Compound, Symmetry, Method, Remark, Formation energy per atom [eV/atom]
Fe4Co6NiPd5, P-1, HSE06, doubtful: it includes the strain energy of another functional's geometry, -0.15